DFT results

With r²SCAN with HSE06 band edges, we obtain for N on O's site in monoclinic HfO2 (P21/c) (on the 4e site with 3 Hf + 1 O neighbours at a mean 2.19 Å, with the pure elements as reservoirs) (remark: not checked against measurements) a formation energy with the Fermi level at midgap of 4.81 eV and a favoured charge state with the Fermi energy at the middle of the band gap of -1 e.
With r²SCAN+rVV10//rev-vdW-DF2, we obtain for HCO* ⟶ CO* + H* at the Ni-terminated (100) facet of δ-phase Ni₂Si (lattice constants b < a < c) (remark: the same calculation in rev-vdW-DF2 missed its lab check) a transition-state energy relative to the adsorbed reactant of 1.11 eV.
With a collision-limit estimate on ωB97M(2)//PBE0-D3(BJ), we obtain for the gas-phase reaction GeF3 → GeF2 + F (remark: not checked against measurements) a log10 of an upper bound on the high-pressure rate constant in s⁻¹ at 200 °C of -13.6, a log10 of an upper bound on the high-pressure rate constant in s⁻¹ at 300 °C of -8.3 and a log10 of an upper bound on the high-pressure rate constant in s⁻¹ at 400 °C of -4.6.
Calculations on SiH3(NSi2H6) adsorbed on amorphous Si₃N₄ surface with 4.3 NH₂ nm⁻² and 4.3 NH nm⁻² (cell footprint 1.16 nm², gas pressure set to 10 Pa) with transition-state theory on optB88-vdW//r²SCAN+rVV10 (remark: not checked against measurements; one patch of a glass that a learned potential made; the slab has a lower form) yield a lg θ_eq for molecular adsorption at 250 °C, with no reactions considered of -6.4.
With DFT-r2SCAN, we obtain for sigma-9 (114)[11̄0] symmetric tilt grain boundary in bcc W containing P (replacing W at the most open boundary site, coverage of one solute atom per 0.85 nm²) (remark: this method missed its lab check; the solute relaxes over 1 Å off that site) a ΔE_seg (bulk W substitutional reference, negative = exothermic segregation) of -1.32 eV.
With DFT-r2SCAN, we obtain for an O atom (bonded to 3 In; 3.91 Å from the defect) at interstitial H (charge -1; as H on metal; nearest metals In at 1.8 Å, In at 1.9 Å, In at 3.2 Å, In at 3.3 Å and In at 3.4 Å) in In₂O₃ with an amorphous structure (remark: such values missed their lab check; a learned potential made the glass; usually not the lowest form at this charge; includes a lasting rearrangement of the glass) a ¹⁷O C_Q of 3.92 MHz and an EFG tensor asymmetry of 0.17.
Calculations on an N atom (bonded to 2 C and Al) of intact adsorbed Al(NMe2)3 on SiO₂(101) (α-cristobalite, single SiOH: 4.9 nm⁻²) (surface concentration Γ = 0.61 nm⁻²) with HSE06 ΔSCF on r²SCAN+rVV10 geometries (remark: its lab check passed, but had no case like this; at best metastable, as a reacted form is lower) yield a N 1s BE (vs. E_vac of the adsorbate-free surface, one-point calibration to experiment) of 403.27 eV.
With ωB97M-V//ωB97X-D3(BJ), we obtain for gaseous PbO2 (name: lead dioxide) a change in cation energy upon geometry optimization from the neutral structure (cation rearranges) of -3.74 eV and a ΔE_relax (anion, neutral geometry → anion geometry) of -1.27 eV.
With LAK on r²SCAN geometries, we obtain for heavily aluminum-doped In₂O₃ (Ia-3) with 6.25% indium-site substitution (1.9×10²¹ cm⁻³) (ordered array of neutral impurities, 6 nearest-neighbor O, pure host's r2SCAN lattice, local symmetry -3, spin-orbit coupling neglected) (remark: not checked against measurements; another form is close in energy, and other methods may prefer it) a change in VBM energy due to doping, with the host atom cores as reference of 0.048 eV, a spectral weight P_Km(k) of the valence band edge state of 88 %, an Al contribution to the valence band maximum of 0.1 %, a host-core-aligned shift of the conduction band minimum (CBM) with doping of 0.044 eV, a spectral weight retained by the conduction band edge of 100 % and an Al share of the CB edge of 1.6 %.
Calculations on the reaction Ti-O + NH3 → Ti-NH2 + H-O of one molecule with one Ti-O bond in amorphous-phase TiO₂ (attack on Ti bonded to 5 O, cleaving one typical 1.82 Å bond to O that bridges 2 Ti at 146°) with r²SCAN+rVV10 (remark: a learned potential made the glass; the attacked bond doesn't fully break) yield a theoretical HOMO–LUMO gap of the transition-state cell at Γ of 2.78 eV and a theoretical Γ-point band gap of the product supercell of 2.68 eV.
Calculations on the gas-phase ion-pair formation e⁻ + SnCl3(NiPr2) → SnCl3⁻ + NiPr2⁺ (rearranged) + e⁻ with B2GP-PLYP-D3(BJ)//ωB97X-D3(BJ) (remark: not checked against measurements) yield a thermochemical threshold at 0 K of 3.54 eV.
With HSE06 on r²SCAN geometries, we obtain for an O atom (bonded to 2 In and 2 Zn; 3.72 Å from the defect) at interstitial H (charge -1; as a hydroxyl; nearest metals In at 2.4 Å, In at 2.5 Å, Ga at 2.9 Å, Ga at 2.9 Å and In at 3.1 Å) in amorphous 4:2:3 indium-gallium-zinc oxide (remark: such values missed their lab check; a learned potential made the glass; it may ionize in a larger cell; metals trap two of the electrons, and in HSE06 such forms are almost never as stable as charge +1; includes a lasting rearrangement of the glass) a ¹⁷O C_Q of 2.09 MHz.